DFT results

Task: estimate the rev-vdW-DF2 result for the band of the rock of CH3 bonded to C (the higher in wavenumber of 2 such; one mode per cell) at the reacting site after the step O-H* + Hf(MeCp)2Me(OMe) → O-Hf(MeCp)Me(OMe)* + MeCpH on α-cristobalite SiO2(101) with 4.9 single silanols per nm² (1.6 nm² cell) (remark: not checked against measurements; the product may have lower forms).
Answer: IR intensity per cell from the dynamic dipole normal to the surface 1.0 km/mol